Calculated properties

crystal	space group	system	method	remark	result
InSiS₃	C2/m	-	MACE-MPA-0+D3(BJ) (machine-learned potential)	-	shear modulus (Hill average) 17.92 GPa; Young's modulus (Hill average) 46.53 GPa; highest zone-centre vibration of the computed cell 483.4 cm⁻¹; Poisson's ratio (Hill average) 0.298
Pt₂B	P6₃/mmc	+2.25% biaxial strain parallel to (0001), zero out-of-plane strain	PBEsol	without LO-TO splitting	highest zone-center phonon 483 cm-1
Ag₃Al	I4/mmm	-	PBEsol	-	resistivity times mean free path, ρλ (in the basal plane) 8.243 10⁻¹⁶ Ω m²; resistivity times mean free path, ρλ (along c) 9.553 10⁻¹⁶ Ω m²
YSc2GaN4	Cmmm	-	PET-OMat-S (machine-learned potential)	-	bulk modulus 174 GPa
Hf₃AgAu₂Zn₆	Immm	-	PBEsol	-	density of states within about 0.4 eV of the Fermi level 0.423 states/eV per atom; shear modulus (Hill average) 37.35 GPa; Young's modulus (Hill average) 102.5 GPa; highest zone-centre vibration of the computed cell 210.5 cm⁻¹; energy of mixing from HfAgZn2 and HfAuZn2 in the Fm-3m structure -2.269 meV/atom; Poisson's ratio (Hill average) 0.371
Pt3Ag2Cu	P-3m1	+2% uniaxial strain along [11-20], other dimensions held	PET-MAD-S 1.6 (machine-learned potential)	-	lowest optical phonon at the zone centre (negative if imaginary) 28.94 cm⁻¹
Ba2Rh2Zn	R-3m	-1.6% biaxial strain in the (0001) plane	r2SCAN+SOC	-	density of states within about 0.2 eV of the Fermi level 0.657 states/eV per atom
Zr3N4	C2/m	-	r²SCAN	-	elastic Debye temperature 620.1 K
calcium metatantalate	C2/m	-	PBEsol	-	shear modulus (Hill average) 53.81 GPa; Young's modulus (Hill average) 137.8 GPa; Poisson's ratio (Hill average) 0.280; longitudinal speed of sound in a polycrystal 5.128 km/s; transverse speed of sound in a polycrystal 2.834 km/s
Y₃PdCu₂	P4/mmm	-	LDA (VWN)	-	density of states within about 0.2 eV of the Fermi level 0.757 states/eV per atom
Ag₄Zn₂Al	I4/mmm	-	HISS+SOC	-	density of states within about 0.2 eV of the Fermi level 0.280 states/eV per atom
KInSe₂	P3̄m1	-	vdW-DF3-opt1	-	electron effective mass 0.14 m_e
Ca₅VO₆	C2/m	-	vdW-DF-C09	not the ground state	computed band gap 0.6 eV
KAlGe	P6̄m2	-	RPA@r2SCAN	-	formation energy -0.2 eV/atom
nickel diantimonide	Pnnm	-	r²SCAN	-	electron-phonon coupling constant λ 0.281; electrons' mean free path at 300 K 12.12 nm
AgCuZnSiSe₄	I4̄	+1% isotropic strain within the (100) plane	LDA	without LO-TO splitting	highest zone-center phonon 397 cm-1